Compound & System & Method & Rise of the MoF6S2 (at 86.5 fs) [Å] & Rise of the MoF6S2 (at 191.11 fs) [Å] & Rise of the MoF6S2 (at 338.22 fs) [Å] \\
\hline
monolayer MoS2 with 5.7 F per nm² added & recoil ejection of MoF6S2 from the surface, kick along the outward normal to the group MoF6S2 as a whole, which has 1 Mo-S bond to the surface and whose Mo lies 2.59 Å below the highest atom, 1.40 nm² cell at 0 K, one trajectory after a recoil of 0.5506 eV & r2SCAN molecular dynamics & 0.510 & 1.00 & 1.51 \\